Simulation summary

When orthorhombic Cs4 P3 [#63] is calculated with r²SCAN+rVV10 shifted to the HSE06 gap, the refractive index at 589 nm (along a) is 2.15, the refractive index at 589 nm (along b) is 2.49 and the refractive index at 589 nm (along c) is 3.00.
We ran r²SCAN on tetragonal Fe1 Pt6 V1 [#123] and found that its states at the Fermi level is 0.71 per eV per atom.
When tetragonal Mg4 Pt4 Sc5 [#87] is calculated with r²SCAN, the interband ε2 (3 eV) is 9.1 and the interband ε2 (5 eV) is 7.9.
We ran r²SCAN+rVV10 shifted to the HSE06 gap on C16H12CdN10O6 [P-1] and found that its refractive index at long wavelengths is 1.86, its electronic permittivity is 3.47, its refractive index at 589 nm is 1.96, its birefringence at long wavelengths is 0.662, its birefringence at 589 nm is 0.829 and its onset of direct absorption at 1 per μm is 3.18 eV.
When TiOF [P41212] is calculated with r²SCAN+U, the site moments (Ti) is 0.67 μB.
We ran r²SCAN on In15Sn4Bi [P4/mmm] and found that its resistivity times mean free path along worst axis is 10.5 ×10⁻¹⁶ Ω m².
When monoclinic C$_{10}$H$_6$N$_2$S$_2$ [#15] is calculated with r²SCAN+rVV10, the energy of formation is 0.1 eV per atom.
When monoclinic B2 H2 In2 Na2 O18 P4 [#14] is calculated with r²SCAN, the quadrupole coupling size (In) is 53.2 MHz, the highest NQR line (In) is 8.38 MHz, the field gradient Vzz (H) is 4.04 ×10²¹ V/m², the field gradient's asymmetry (H) is 0.11, the quadrupole coupling size (H) is 0.279 MHz and the highest NQR line (H) is 0.217 MHz.
We ran r²SCAN on cubic Ga2 N1 Ti3 [#213] and found that its colour CIELAB (L*) is 76, its colour CIELAB (a*) is -3, its colour CIELAB (b*) is 2 and its colour CIELAB (C*) is 4.
When monoclinic Cr1 Nb1 O4 [#13] is calculated with r²SCAN+U, the largest spin moment within a sphere is 2.43 μB.
We ran r²SCAN+rVV10 on orthorhombic Bi1 In1 Mg1 [#62] and found that its elastic constant (C44) is 12.4 GPa, its elastic constant (C55) is 18.4 GPa and its elastic constant (C66) is 18.0 GPa.
When tetragonal Al1 Co2 Nb2 [#127] is calculated with r²SCAN, the net moment is 0.0 μB per atom.
When monoclinic Cu7 Zr2 [#12] is calculated with r²SCAN, the reflectance (450 nm) is 52 %, the reflectance (550 nm) is 56 %, the reflectance (633 nm) is 60 % and the reflectance (650 nm) is 62 %.
We ran r²SCAN on La2PdSi2 [C2/m] and found that its bulk modulus is 73 GPa.
When monoclinic Bi1 Cl6 In1 [#5] is calculated with r²SCAN+rVV10, the electrons per atom (filled shells, Cl 3p) is 5.4 and the band centre from the valence band top (filled shells, Cl 3p) is -1.71 eV.
We ran r²SCAN+U on orthorhombic Li2 Ni1 O4 Pb1 [#74] and found that its largest spin moment within a sphere is 1.70 μB and its best other order less best altermagnet is -8.4 meV per magnetic atom.